Computed values

| Formula | System | Theory | Remark | Result |
|---|---|---|---|---|
| baddeleyite-type HfO2 | pair made of a Ta-for-Hf substitution and a Sc-for-Hf substitution (TaHf–ScHf), global-minimum configuration found for each charge state | HSE06 | not checked against measurements | change in defect formation energy at -1.5% volumetric strain under hydrostatic deformation, charge state 0 -75 meV; change in defect formation energy at +1.5% volumetric strain under hydrostatic deformation, charge state 0 73 meV; strain-induced shift in formation energy under -2% in-plane biaxial strain on (001), charge state q = 0 -158 meV; strain-induced shift in formation energy under +2% in-plane biaxial strain on (001), charge state q = 0 118 meV; formation energy relative to the unstrained crystal at -1% strain under [100] uniaxial stress, defect charge 0 -20 meV; formation energy relative to the unstrained crystal at +1% strain under [100] uniaxial stress, defect charge 0 20 meV |
| In-Ga-O in the amorphous phase (In:Ga at. ratio 1:2) | O atom (of a hydroxyl; neighbours Ga at 1.92 Å (which has 5 O), Ga at 2.04 Å (5 O); H at 0.973 Å; 0.97 Å from the defect) at interstitial H (charge +1; as a hydroxyl; nearest metals Ga at 2.4 Å, Ga at 2.4 Å, Ga at 2.7 Å, Ga at 2.8 Å and Ga at 3.0 Å) | LAK with a full core hole on r2SCAN geometries | such values missed their lab check; a learned potential made the glass; includes a lasting rearrangement of the glass | shift in the O K-edge absorption threshold with respect to the same atom without the defect 1.60 eV; centre-of-gravity shift of the O K-edge absorption spectrum with respect to the same atom in the defect-free cell 0.90 eV |
| one Sc interstitial in hydrogenated amorphous silicon carbide, a-SiC:H, at 42% H | charge state +1, averaged over the lowest-energy site in each cell | r2SCAN | this method missed its lab check; the glass is a bond-switching model | first-neighbour distance of the Sc atom 1.91 Å |
| reaction Co(iPr-amd)2* → Co(CH3CH(CH2)NC(CH3)NCH(CH3)CH3)(iPr-amd)* + H* on Co/Si-terminated CoSi(100) precovered with 5.1 Cl per nm² | 1.56 nm² cell, iPr-amd: N,N'-diisopropylacetamidinate | RPBE//rev-vdW-DF2 | includes a transfer of charge that depends on the cell, and is probably overstated; the surface itself rearranges; the layer rearranges into a higher form than its reference, and a lower one may exist; may be bound too weakly, as this method favours another spin | reaction barrier measured from the adsorbed reactant 5.56 eV |
| amorphous form of InGaZnO4 | O atom (bonded to 2 Ga and 1 Zn; 3.25 Å from the defect) at an O vacancy with one H 2.2 Å away (charge -1; as H on metal; the missing O was bonded to 1 Ga and 2 Zn; the metals nearest to the vacant site are Zn at 1.6 Å, Ga at 1.7 Å, Zn at 1.7 Å, Zn at 2.7 Å and Zn at 3.3 Å) | LAK on r2SCAN geometries | such values missed their lab check; a learned potential made the glass; it may ionize in a larger cell; metals trap two of the electrons, and in HSE06 such forms are almost never as stable as charge +1 | ¹⁷O quadrupole coupling C_Q (eQV_zz/h) 4.50 MHz |
| transfer of one chlorine atom from SiHCl3* to the surface, leaving SiHCl2*, on Ni/Si-terminated NiSi(111) at an initial coverage of 7.8 Ni* per nm² | 1.16 nm² surface supercell | optB88-vdW//rev-vdW-DF2 | the same calculation in rev-vdW-DF2 missed its lab check on clean surfaces' barriers; an adsorbed state may be short-lived; only an estimate, as no saddle converged | E_a of the reverse step, with the products adsorbed apart as the reference 1.30 eV |
| In-Zn-O in the amorphous phase (In:Zn at. ratio 1:1) | O atom (neighbours Zn at 1.98 Å (which has 4 O), Zn at 2.10 Å (4 O), In at 2.20 Å (6 O), In at 2.31 Å (5 O)), quenched sample no. 5, free of defects, convolved with a 1 eV broadening function, energies calibrated on the observed peak of ZnO | r2SCAN with a full core hole | not checked against measurements; a learned potential made the glass | oxygen K-edge photoabsorption cross section at peak 1 of 3 1.15 Mb; O K-edge absorption cross section at the 2nd of 3 peaks 0.71 Mb; σ_peak (O K-edge XAS, peak 3 of 3) 0.35 Mb |
| Si–O bond cleavage in SiF3-OSiH3 (a cluster model of SiO2) by HF in aqueous solution | 4 extra explicit H2O, [etchant] = 1 M, associative pathway | LC-ωPBE-D3(BJ)/SMD//B3LYP-D4 | this method missed its lab check | activation free energy at 25 °C (largest rise from the reactants or any earlier minimum) 27.9 kJ mol⁻¹; base-10 logarithm of the per-bond Eyring rate in s⁻¹ at 25 °C and an etchant concentration of 1 mol L⁻¹ 7.9 |